According to DFT (PBEsol), Cu2FeMnTe4 in P-42m (remark: not the ground state; doubtful: the cell and its end members may not have kept one structure) has a mixing enthalpy with respect to P-43m MnCu3Te4 and P-43m MnFe3Te4 of -2.578 meV/atom.